We ran r2SCAN on Hf₂ZrC₃ in P-3m1, trigonal and found that its highest phonon frequency is 695 cm-1, its mean phonon frequency is 366 cm-1, its Debye temperature of the mean phonon frequency is 702 K, its widest phonon gap is 117 cm-1, its zero point energy is 68.0 meV/atom and its isochoric specific heat at 298 K is 0.233 J/(g K).